First-principles data

According to r2SCAN, the (010) face of NbSn$_{2}$ (space group Fddd, no. 70) (4.9 Å thick film) (remark: doubtful: it includes the strain energy of another functional's geometry) has a surface energy of 1.1 J m⁻². At the MACE-MPA-0 (machine-learned potential) level, the (010) face of ordered AlP$_{0.25}$As$_{0.25}$Sb$_{0.5}$ (space group Cm, no. 8) (6.2 Å thick film) shows a surface energy of 0.5 J m⁻². According to r2SCAN, the (11$\bar{2}$0) face of InGaAsBi (space group R3m, no. 160) (4.4 Å thick film) (remark: doubtful: it includes the strain energy of another functional's geometry) has a surface energy of 0.4 J m⁻². At the PET-OMAD-S (machine-learned potential) level, the (11-20) surface of WC (space group P63mc) (9.4 Å film) shows a surface energy of 2.1 J m⁻². When WC (P-6m2) is measured, the mean surface energy is 2.8 J/m².